{"formula": "ZnSiN2", "sg": "R-3m", "xc": "revPBE+D3(BJ)", "hole effective mass mh* harmonically averaged over directions [m_e]": 0.674}
{"formula": "ordered Al₀.₇₅Ga₀.₂₅As₀.₅Sb₀.₅", "sg": "Pm", "xc": "r2SCAN", "hole effective mass mh* harmonically averaged over directions [m_e]": 0.204, "energy relative to the composition-weighted average of Ga₂AsSb and Al₂AsSb in their R3m forms [meV/atom]": 2.569}
{"formula": "indium gallium selenide In₅GaSe₆", "sg": "Cm", "xc": "PBE+D3(BJ)", "hole effective mass mh* harmonically averaged over directions [m_e]": 0.114}
{"formula": "GeO₁₂Si₄Sn", "sg": "C2", "xc": "optB88-vdW", "remark": "doubtful", "hole effective mass mh* harmonically averaged over directions [m_e]": 3.158}
{"formula": "W3MoSe6Te2", "sg": "Pm", "xc": "PBE", "hole effective mass mh* harmonically averaged over directions [m_e]": 1.037}
{"formula": "ordered Hf₀.₇₅Ti₀.₂₅S₂", "sg": "P2/m", "xc": "LDA", "hole effective mass mh* harmonically averaged over directions [m_e]": 0.652}
{"formula": "Be2Zn3CdTe6", "sg": "P1", "xc": "PBEsol", "hole effective mass mh* harmonically averaged over directions [m_e]": 0.241, "Hill shear modulus [GPa]": 25.75, "modulus of elasticity (Hill average) [GPa]": 66.19, "maximum zone-centre phonon frequency ω_max of the modelled cell [1/cm]": 458.1, "energy relative to the composition-weighted average of BeZn₂Te₃ and BeCd₂Te₃ in their Imm2 forms [meV/atom]": 4.554, "Poisson's ratio (Voigt–Reuss–Hill average)": 0.285}
{"formula": "ordered Mg₀.₈Zn₀.₂O", "sg": "I4/m", "xc": "PBE", "remark": "doubtful", "hole effective mass mh* harmonically averaged over directions [m_e]": 2.272}
{"formula": "Br₆CsRbTe", "sg": "F-43m", "xc": "PBE", "hole effective mass mh* harmonically averaged over directions [m_e]": 1.968, "Hill shear modulus [GPa]": 4.38, "modulus of elasticity (Hill average) [GPa]": 11.18, "maximum zone-centre phonon frequency ω_max of the modelled cell [1/cm]": 184.8, "energy relative to the composition-weighted average of Rb₂TeBr₆ and Cs₂TeBr₆ in their Fm-3m forms [meV/atom]": 0.951, "Poisson's ratio (Voigt–Reuss–Hill average)": 0.276}
{"formula": "ordered In₀.₅Al₀.₅ScO₃", "sg": "Cm", "xc": "PBE", "remark": "doubtful", "hole effective mass mh* harmonically averaged over directions [m_e]": 3.930}
{"formula": "ordered Mg₀.₃Cd₀.₅Zn₀.₂S₀.₆Se₀.₄", "sg": "P1", "xc": "TASK", "hole effective mass mh* harmonically averaged over directions [m_e]": 0.745}
{"formula": "Ga2Al3P2As3", "sg": "Imm2", "xc": "PBE", "hole effective mass mh* harmonically averaged over directions [m_e]": 0.336}